First-principles data

Task: estimate the r²SCAN+rVV10 result for a shorted capacitor of polar (Pca21) Hf0.5Zr0.5O2 (001) between W(110) electrodes (8 cation planes thick, ordered alloy, bcc W strained to fit the film, abrupt single-domain model, polarization counted from cubic fluorite, polarized from bottom to top, with one added H atom between cation planes 2 and 3 from the bottom, one per 79 Å², neutral cell) (remark: not checked against measurements).
Answer: closest H–O separation for the added H after ionic relaxation 0.97 Å and closest H–Hf separation for the added H after ionic relaxation 2.42 Å